Crystal; Space group; Case; Functional; Median energy of optical transitions [eV]
AgInS2O8; C2/m, no. 12; -; GGA-PBEsol; 10.11
POCl3; Pmn21, no. 31; P = 1.5 GPa; r2SCAN+D3(BJ); 10.65